Computed values

Compound	Symmetry	System	Method	Result
CrPt5	P4/mmm, #123	+0.5% biaxial strain in the (001) plane	PBEsol	unit-cell parameter a 2.720 Å; c-axis lattice parameter 11.71 Å; D_calc 19.70 g/cm^3; mean nearest-neighbor separation 2.662 Å; smallest first-neighbour distance of platinum 2.604 Å; d_max from Pt to its first coordination shell 2.833 Å
Mg4RhPd2Ag	R-3m	-	r2SCAN	unit-cell parameter a 4.479 Å; c-axis lattice parameter 21.95 Å; D_calc 6.802 g/cm^3; mean nearest-neighbor separation 2.686 Å
Ge2SbScTe5	P3m1, #156	at 2 GPa	r2SCAN+rVV10	unit-cell parameter a 4.152 Å; c-axis lattice parameter 16.81 Å; D_calc 6.286 g/cm^3; mean nearest-neighbor separation 2.894 Å; smallest first-neighbour distance of antimony 2.935 Å; d_max from Sb to its first coordination shell 3.211 Å
IrMo3PtRu	Amm2, #38	+2.4% uniaxial strain along [001]	r2SCAN	unit-cell parameter a 8.910 Å; unit-cell parameter b 2.733 Å; c-axis lattice parameter 14.80 Å; D_calc 14.31 g/cm^3; mean nearest-neighbor separation 2.725 Å; smallest first-neighbour distance of platinum 2.733 Å